Q: What does GGA-PBEsol give for As substituting for Si at the coincidence interface of C54 TiSi2(001) with N-terminated TiN(111) (one solute atom per 1.38 nm², matched at 7:19 surface cells, rotated by 4.2°, TiN strained by -3.1% and -3.6%, with a the shortest axis and c the longest) (remark: not checked against measurements; an idealized interface, with no sites tried inside the TiN)?
A: The solute binding energy at the most stable site relative to a substitutional site in bulk TiSi$_2$, negative if bound is -0.21 eV.